First-principles data

We ran optB88-vdW//rev-vdW-DF2 on CH3O_ads → HCHO_ads + H_ads on aluminum-terminated theta-phase CuAl2(001) (remark: the same calculation in rev-vdW-DF2 missed its lab check) and found that its forward activation barrier from the adsorbed reactant is 1.63 eV.

We ran r2SCAN+rVV10 on the reaction N-H* + Zr(NEtMe)4 → N-Zr(NEtMe)3* + HNEtMe (first ligand exchange) on β-Si3N4(0001) terminated with 6.0 NH2 and 6.0 NH groups per nm² (surface cell area 1.50 nm²) (remark: not checked against measurements) and found that its E_ads before reaction (negative = bound) is -0.92 eV, its overall reaction energy, from separated reactants to separated products is -0.58 eV, its reaction energy from separated reactants to separated products, best site found is -0.68 eV and its reaction energy from separated reactants to adsorbed products, before desorption is -0.53 eV.

When Si–C bond oxidation by H2O2 in aqueous solution for the Si(OH)3-CH3 cluster model of low-k organosilicate glass (3 additional explicit water molecules, 1 M etchant, stepwise oxidation) is calculated with ωB97M-V/C-PCM//B3LYP-D4 (remark: this method missed its lab check), the relative Gibbs energy of the pre-reactive complex (25 °C, separated reactants as zero) is 15.9 kJ mol⁻¹, the G(adduct intermediate) − G(separated reactants) at 25 °C is 105.8 kJ mol⁻¹ and the G_rel of the product complex (25 °C, reference: infinitely separated reactants) is -322.2 kJ mol⁻¹.

When a ferroelectric Pca2_1 Hf0.5Zr0.5O2(001) film sandwiched between N-terminated MoN(0001) electrodes under short-circuit conditions (thickness = 8 cation planes, ordered alloy configuration, misfit strain applied to the NiAs-type MoN electrodes, abrupt interfaces and a single domain assumed, polarization w.r.t. nonpolar cubic fluorite) is calculated with r2SCAN+rVV10 (remark: not checked against measurements; the electrode is strained by up to 8.1%; an electrode reconstructed), the Ez in the film (+z along the out-of-plane polarization) is 2.0 MV/cm.